First-principles data

Formula  Space group  Method  Result
ZrAg$_2$Br$_6$  R$\bar{3}$, No. 148  r²SCAN+rVV10 shifted to the HSE06 gap  refractive index at 589 nm (across c) 2.28; refractive index at 589 nm (along c) 2.18
LiBaBi  P63/mmc  r²SCAN shifted to the HSE06 gap + spin-orbit coupling  refractive index at 589 nm (across c) 3.88; refractive index at 589 nm (along c) 4.39
Rb$_2$PbSe$_2$O$_8$  R$\bar{3}$m, No. 166  r²SCAN shifted to the HSE06 gap + spin-orbit coupling  refractive index at 589 nm (across c) 1.83; refractive index at 589 nm (along c) 1.84
Ti$_2$ZrCaO$_7$  C2, No. 5  r²SCAN shifted to the HSE06 gap  refractive index at 589 nm (along b) 1.98; refractive index at 589 nm (nearly perpendicular to the ab plane) 1.99; refractive index at 589 nm (at 5° from a) 2.02
AgBi2CuO2S2  P-4m2  r²SCAN shifted to the HSE06 gap  refractive index at 589 nm (across c) 3.38; refractive index at 589 nm (along c) 3.29
BeN$_2$H$_6$F$_2$  P2$_1$/c, No. 14  r²SCAN+rVV10 shifted to the HSE06 gap  refractive index at 589 nm (along b) 1.45; refractive index at 589 nm (at 13° from a) 1.45; refractive index at 589 nm (at 14° from c) 1.47
ThAuRbS$_3$  Cmcm, No. 63  r²SCAN+rVV10 shifted to the HSE06 gap  refractive index at 589 nm (along a) 2.59; refractive index at 589 nm (along b) 2.36; refractive index at 589 nm (along c) 2.63
Mg$_{12}$Ba$_2$Si$_7$  P$\bar{3}$, No. 147  r²SCAN shifted to the HSE06 gap  refractive index at 589 nm (across c) 5.14; refractive index at 589 nm (along c) 5.41